{"compound": "m-HfO2 (P21/c)", "system": "clamped to the polar phase's (001) plane at +2% biaxial strain, in its own lowest orientation", "method": "r2SCAN+rVV10", "remark": "not checked against measurements", "direction-averaged clamped-strain static permittivity": 17.2, "static relative permittivity perpendicular to the film, strain fixed, long and twofold axes in-plane": 19.7, "⟨ε∞⟩": 4.56, "smallest principal static relative permittivity, strain-clamped": 14.4, "ε2^S (static, ε1^S ≤ ε2^S ≤ ε3^S, principal values)": 17.5, "maximum principal value of the clamped static dielectric tensor (constant strain)": 19.8}